Simulation summary

| Formula | Functional | Interfacial spacing d [angstrom] |
|---|---|---|
| Cu (001)/Y2SiO5 (−111) (X2 oxyorthosilicate type) interface | r2SCAN+rVV10 | 1.99 |